First-principles data

the gas-phase reaction MoO2(acac)2 + cyclo[NHSiH2NHSiH2] → MoO2(cyclo[NSiH2NHSiH2])(acac) + Hacac (second reactant: a molecular model of a silazane ring of two Si; surface modeled: silicon nitride; Hacac: acetylacetone (enol), acac: acetylacetonate) was studied in ωB97X-D3(BJ), where its Mo-N bond length in the first product (bond formed by the reaction) equals 1.92 Å, its MBO(Mo–N) for the new bond in the first product equals 0.95, its Hirshfeld atomic charge of molybdenum in product 1 equals 0.95 e, its H–O internuclear separation for the new bond in the second-listed product equals 1.01 Å and its MBO(H–O) for the new bond in the second product equals 0.86.
the gas-phase reaction MoF₅ + N₂H₄ → Mo(NH₂NH)F₄ + HF was studied in ωB97X-D3(BJ), where its Mo-N bond length in the first product (bond formed by the reaction) equals 1.98 Å, its MBO(Mo–N) for the new bond in the first product equals 1.61, its Hirshfeld atomic charge of molybdenum in product 1 equals 0.93 e, its H–F internuclear separation for the new bond in the second-listed product equals 0.93 Å and its MBO(H–F) for the new bond in the second product equals 0.97.